{"compound": "monoclinic gallia", "system": "C interstitial (C(i)), q = +4", "method": "PBEsol (partly with r2SCAN force constants) + T-matrix", "remark": "not checked against measurements; the defect's scattering is probably a little low; a charged defect's resonance can depend on the cell's size; rough, as a distortion around the defect is nearly unstable", "minimum resonant phonon-scattering frequency, sharp or broad, from the phase shifts δ(ω) [THz]": 1.1}